Computed values

CaAuAl [Pnma] (r2SCAN structure, axes b < a < c) was studied in r2SCAN, where its G/A (ballistic) across (111) equals 0.391 ×10¹⁵ S/m².
a single N-for-O substitution in an amorphous oxide with cation composition In:Ga:Zn = 5:1:6 was studied in DD-PBE0 (remark: a learned potential made the glass; not checked against measurements, and a related check on crystals missed; a single hole may be bound too weakly), where its standard deviation over sites of the effective correlation energy U equals 0.53 eV.
A surface Zn atom (bonded to 5 O; 1.2 Å below the adsorbate-free surface's top heavy atom; one of 2 alike) beside reacted H2S (split into SH (on Zn) and H (on O)) on hydroxylated wz-ZnO(0001) (5.6 μ-OH nm⁻²) (adsorbed at an areal density of 0.92/nm²) was studied in r²SCAN ΔSCF on r²SCAN+rVV10 geometries (remark: its lab check passed, but had no case like this; the slab has an unscreened polarization field; other products may be lower), where its final-state term of ΔEB(Zn 2p3/2) relative to the substrate peak equals 0.36 eV.
Within HSE06-D3(BJ)//r²SCAN+rVV10, the reaction Zr(hfac)* + 3 F* → Zr vacancy + ZrF3(hfac)(g) at a top Zr atom (originally bonded to 6 F) on ZrF4 in amorphous form (in-plane supercell area: 1.39 nm2) (remark: not checked against measurements; one site of one small amorphous model) is found to have a desorption energy of the volatile etch product of 2.92 eV.